Simulation summary

| Compound | Space group | System | Method | Energy of substitution [eV] |
|---|---|---|---|---|
| delta-Al3Ni2 | P-3m1 | Sn substituting for Al (11-fold site), 1 in 18 | r²SCAN | 0.76 |
| Ga6NiCa | P4/mmm | Zn atom occupying a Ga lattice site (ZnGa) (5-fold site), substitution level 1/24 | r²SCAN | 0.06 |